First-principles data

r²SCANh predicts that monoclinic S2 Te1 Zn3 (Cc) (remark: without LO-TO splitting) has a highest zone-center phonon frequency of 317 cm⁻¹.